Simulation summary

Q: What does rev-vdW-DF2 give for SnZrWTe6 (P3m1)?
A: The E_f is -0.22 eV/atom.